First-principles data

compound & symmetry & system & functional & remark & result \\
\hline
amorphous InGaZnO₄ cooled from the melt at 270 K/ps & - & In atom (bonded to 5 O; 3.87 Å from the defect) at an O vacancy holding one H (charge +1; as H on metal; the missing O was bonded to 2 In and 1 Ga; nearest metals Ga at 1.9 Å, In at 2.3 Å, In at 2.6 Å, Zn at 2.8 Å and In at 3.1 Å) & DFT (r2SCAN) & such values missed their lab check, which had only other elements; a learned potential made the glass & C_Q(¹¹⁵In) -108 MHz; EFG tensor asymmetry 0.87 \\
the reaction CCHO* → CCO* + H* on Mo(321) & - & - & harmonic transition-state theory on RPBE//rev-vdW-DF2 & - & log₁₀ of the forward rate constant kf (s⁻¹) at 200 °C 5.9; log₁₀ of the forward rate constant kf (s⁻¹) at 300 °C 7.3; log₁₀ of the forward rate constant kf (s⁻¹) at 400 °C 8.2; lg(k_rev/s⁻¹) at 300 °C, site-normalised, unit coverages 4.9 \\
Si & Fd3̄m, no. 227 & Si PKA, 144-atom cell, T = 0 K, struck atom bound to 4 Si atoms, initial momentum tilted about 3° from [100] and 52° from the direction of a bonding partner, Si atom 1.4 Å forward along the recoil axis at a lateral offset of 1.9 Å & r2SCAN molecular dynamics & not checked against measurements; may be too low, as the damage wasn't relaxed; from the kinematics of one head-on collision with a free atom & minimum incident Xe ion energy to transfer the threshold displacement energy (any surviving defect) 25.8 eV; minimum incident electron energy to transfer the threshold displacement energy (any surviving defect) 165 keV \\
freestanding (010)-oriented HfO₂ thin film 6 cation layers thick, cut from the ferroelectric orthorhombic Pca2_1 phase & - & polar axis ∥ c, 2 O_ads (peroxide)/26 Å² on each face & HSE06 on r2SCAN+rVV10 geometries & not checked against measurements; the k-mesh can miss a band edge & ionization potential (IP) at the face with the higher vacuum level 8.85 eV; ionization potential (IP) at the face with the lower vacuum level 7.41 eV; electron affinity (E_vac − EC), higher-E_vac face 4.60 eV; electron affinity Eea of the termination with the lower vacuum energy 3.16 eV; calculated bandgap (counting any surface states) 4.25 eV \\
Σ53 (6-41)[11-2] symmetric tilt grain boundary in fcc Ir & - & - & DFT (r2SCAN) & - & smallest distance between two Ir atoms 2.49 Å \\
low-cristobalite SiO₂(101) with 4.9 single silanol groups per square nanometre & - & reaction O-Hf(OMe)3* + H2S → O-Hf(OMe)2(SH)* + MeOH (co-reactant's ligand exchange; following O-H* + Hf(OMe)4 → O-Hf(OMe)3* + MeOH; the grafted Hf is bonded to one O and one OH of the surface), in-plane supercell area 1.63 nm² & HSE06-D3(BJ)//r2SCAN+rVV10 & not checked against measurements & reactant adsorption energy (negative if bound) -0.41 eV; ΔE_rxn from the separated reactants to the separated products 0.19 eV; energy of the adsorbed products relative to the separated reactants, before desorption -0.60 eV; desorption energy of the gaseous product 0.79 eV \\
HF on hydroxylated monoclinic ZrO₂(1̄11) with 4.5 bridging OH per nm² & - & coverage 0.75 per nm², reacted: split into F (on Zr) and H (on O), 1 F-H bond opened & ωB97M-V//r2SCAN+rVV10 & not checked against measurements; other products may be lower & energy change on reactive adsorption of the gas-phase molecule (negative if exothermic) -1.73 eV \\
amorphous GaZnO_x (Ga/Zn = 5/1) & - & Ga atom (bonded to 4 O at 1.83 to 1.88 Å), defect-free, melt-quenched sample 2 & DFT (r2SCAN) & such values missed their lab check; a learned potential made the glass & ⁷¹Ga quadrupolar coupling constant C_Q 20.0 MHz; EFG tensor asymmetry 0.41 \\
bare W(110) & - & reaction [C2H3O2]* + MoCl5 → Cl* + [C2H3O2]MoCl4* at a full inhibitor layer of acetic acid (bound by AcOH → C2H3O2* + ½ H2; 7.4 per nm²), 1.48 nm² cell & r2SCAN+rVV10 & not checked against measurements; the adsorbed precursor is ionized, so this holds only at about one per cell & activation energy from the adsorbed state 2.88 eV \\
dissociation of adsorbed cyclo[C(C(CH₂)(CH₃))CHCHC(CH₂)CHCH] into cyclo[C(C(CH)(CH₃))CHCHC(CH₂)CHCH]* and H* on Ru(0001) & - & - & harmonic transition-state theory on r2SCAN+rVV10//rev-vdW-DF2 & the same calculation in rev-vdW-DF2 missed its lab check on barriers & log₁₀ of the forward rate constant kf (s⁻¹) at 200 °C 8.5; log₁₀ of the forward rate constant kf (s⁻¹) at 300 °C 9.3; log₁₀ of the forward rate constant kf (s⁻¹) at 400 °C 9.9; lg(k_rev/s⁻¹) at 300 °C, site-normalised, unit coverages 6.1 \\
CCCHCHCHCO* → CCHCHCHCC* + O* on Cu(111) & - & - & r2SCAN+rVV10//rev-vdW-DF2 & the same calculation in rev-vdW-DF2 missed its lab check & energy barrier for the surface reaction from the adsorbed initial state 0.84 eV \\
amorphous Al2O3 with 7.2 OH per nm² & - & surface Al atom (bonded to 2 O, and to 2 F of the adsorbate; 0.5 Å below the adsorbate-free surface's top heavy atom) beside reacted F2 (split into 2 × F (on Al)), coverage 0.90 per nm² & HSE06 ΔSCF on r2SCAN+rVV10 geometries & its lab check passed, but had no case like this; one small patch, and a learned potential made the glass; the surface is metastable, as it has a lower form; other products may be lower & Al 2p3/2 BE shift from the substrate signal 0.96 eV \\
Ge-O bond breaking by HF(aq) plus H₃O⁺(aq) in GeO₂ modeled as a GeF₃-OGe(OH)₃ cluster & - & explicit solvation by 3 extra waters, 1 molar etchant in preassociated form, associative channel & PBE0-D3(BJ)/SMD//B3LYP-D4 & this method missed its lab check & Gibbs free energy of activation ΔG‡ at 25 °C for the greatest climb from the reactants or any previously reached minimum 36.9 kJ mol⁻¹; log₁₀(k_TST/s⁻¹) per bond (25 °C, [preassociated etchant] = 1 M) 6.3 \\
clean TiN(100) & - & reaction Ru(EtCp)(dmpd) → Ru(dmpd)* + EtCp* (Ru(EtCp)(dmpd) = (2,4-dimethylpentadienyl)(ethylcyclopentadienyl)ruthenium) at a full inhibitor layer of butanethiol (bound by BuSH → C4H9S* + ½ H2; 5.6 per nm²), less one molecule per cell,, in-plane cell area 1.78 nm² & optB88-vdW//r2SCAN+rVV10 & not checked against measurements; from a constrained structure, not a true saddle; its electronic state is in doubt; the reference layer relaxed to a lower form & activation energy from the adsorbed state 6.51 eV \\
AlH(CH₃)Br/Al₃Ti(110) (Al-terminated) & - & - & detailed balance with unit sticking on optB88-vdW//rev-vdW-DF2 & the same calculation in rev-vdW-DF2 missed its lab check on binding energies & log10(kd/s⁻¹) for desorption at 200 °C -1.1; log10(kd/s⁻¹) for desorption at 300 °C 2.1; log10(kd/s⁻¹) for desorption at 400 °C 4.3 \\
zinc-doped wurtzite BeO (50% of cation sites) & - & relaxed lattice parameters and positions (zero stress), one Be₂₄Zn₂₄O₄₈ SQS, no configurational averaging & r2SCAN+rVV10 & not checked against measurements & longitudinal acoustic velocity along c (open circuit) 8.05 km/s \\